antipolar orthorhombic (Pbca) HfO2 with Y on 6.25% of the cation sites and Nb on 6.25% of the cation sites, clamped to the polar phase's (001) plane at 0% biaxial strain, in its own lowest orientation, one quasi-random Hf28Y2Nb2O64 cell by HSE06 on r2SCAN+rVV10 geometries (remark: not checked against measurements) => HOMO energy relative to the polar Pca2_1 film, anion-aligned -0.12 eV, conduction band minimum relative to that of the polar Pca21 film (aligned at the anions) -0.07 eV
lanthanum-doped ZrO2, antipolar orthorhombic phase (Pbca), 6.25% of cation sites doped, 1.56% of oxygen sites vacant as compensation, in-plane cell vectors of the polar phase's (001) plane scaled by -3% biaxial strain, own orientation of lowest energy, one special quasi-random Zr30La2O63 cell by HSE06 on r2SCAN+rVV10 geometries (remark: not checked against measurements) => HOMO energy relative to the polar Pca2_1 film, anion-aligned -0.11 eV, conduction band minimum relative to that of the polar Pca21 film (aligned at the anions) -0.18 eV
monoclinic (P21/c) ZrO2 with Al on 12.5% of the cation sites and compensating vacancies on 3.12% of the O sites, clamped to the polar phase's (111) plane at +2% biaxial strain, in its own lowest orientation, one quasi-random Zr28Al4O62 cell by HSE06 on r2SCAN+rVV10 geometries (remark: not checked against measurements; the polar phase is strongly distorted) => HOMO energy relative to the polar Pca2_1 film, anion-aligned 0.01 eV, conduction band minimum relative to that of the polar Pca21 film (aligned at the anions) -0.35 eV
tetragonal polymorph of ZrO2 (P42/nmc), epitaxially strained to the (011) plane of the polar phase at -1% biaxial strain, in its own lowest-energy orientation by HSE06 on r2SCAN+rVV10 geometries (remark: not checked against measurements) => HOMO energy relative to the polar Pca2_1 film, anion-aligned -0.18 eV, conduction band minimum relative to that of the polar Pca21 film (aligned at the anions) -0.03 eV
orthorhombic antipolar Hf0.5Zr0.5O2 (space group No. 61, Pbca) containing lanthanum on 6.25% and tantalum on 6.25% of its cation sites, in-plane cell vectors of the polar phase's (001) plane scaled by +2% biaxial strain, own orientation of lowest energy, one special quasi-random Hf14Zr14La2Ta2O64 cell by HSE06 on r2SCAN+rVV10 geometries (remark: not checked against measurements) => HOMO energy relative to the polar Pca2_1 film, anion-aligned 0.05 eV, conduction band minimum relative to that of the polar Pca21 film (aligned at the anions) -0.18 eV
antipolar orthorhombic (Pbca) ZrO2 with Ba on 6.25% of the cation sites and compensating vacancies on 3.12% of the O sites, clamped to the polar phase's (001) plane at +2% biaxial strain, in its own lowest orientation, one quasi-random Zr30Ba2O62 cell by HSE06 on r2SCAN+rVV10 geometries (remark: not checked against measurements) => HOMO energy relative to the polar Pca2_1 film, anion-aligned -0.15 eV, conduction band minimum relative to that of the polar Pca21 film (aligned at the anions) 0.04 eV
monoclinic (P21/c) HfO2 with La on 6.25% of the cation sites and compensating vacancies on 1.56% of the O sites, clamped to the polar phase's (001) plane at 0% biaxial strain, in its own lowest orientation, one quasi-random Hf30La2O63 cell by HSE06 on r2SCAN+rVV10 geometries (remark: not checked against measurements) => HOMO energy relative to the polar Pca2_1 film, anion-aligned -0.03 eV, conduction band minimum relative to that of the polar Pca21 film (aligned at the anions) 0.11 eV
Sc-substituted polar orthorhombic HfO2 with Sc on 6.25% of cation sites and 1.56% of the O sites vacant to compensate it, in-plane cell vectors of the polar phase's (111) plane scaled by +3% biaxial strain, own orientation of lowest energy, one special quasi-random Hf30Sc2O63 cell by HSE06 on r2SCAN+rVV10 geometries (remark: not checked against measurements) => HOMO energy relative to the polar Pca2_1 film, anion-aligned 0.00 eV, conduction band minimum relative to that of the polar Pca21 film (aligned at the anions) 0.00 eV
Ca-substituted polar orthorhombic HfO2 with Ca on 6.25% of cation sites and 3.12% of the O sites vacant to compensate it, in-plane cell vectors of the polar phase's (001) plane scaled by +2% biaxial strain, own orientation of lowest energy, one special quasi-random Hf30Ca2O62 cell by HSE06 on r2SCAN+rVV10 geometries (remark: not checked against measurements) => HOMO energy relative to the polar Pca2_1 film, anion-aligned -0.02 eV, conduction band minimum relative to that of the polar Pca21 film (aligned at the anions) 0.04 eV
yttrium-doped HfO2, antipolar orthorhombic phase (Pbca), 12.5% of cation sites doped, 3.12% of oxygen sites vacant as compensation, in-plane cell vectors of the polar phase's (001) plane scaled by -2% biaxial strain, own orientation of lowest energy, one special quasi-random Hf28Y4O62 cell by HSE06 on r2SCAN+rVV10 geometries (remark: not checked against measurements) => HOMO energy relative to the polar Pca2_1 film, anion-aligned -0.16 eV, conduction band minimum relative to that of the polar Pca21 film (aligned at the anions) -0.17 eV